Calculated properties

crystal & space group & functional & result \\
\hline
Cs2LiYBr6 & Fm-3m & r2SCAN+rVV10 & net moment 0.00 μB per atom \\
V2O(PO4) & I41/amd & r2SCAN+rVV10 & volume 11.1 Å³ per atom \\
BaBiO$_{2}$I & Cmcm, no. 63 & r2SCANh & net moment 0.00 μB per atom \\
Re$_{2}$FeSi & Fm$\bar{3}$m, no. 225 & DFT (r2SCAN) & computed band gap 0.00 eV \\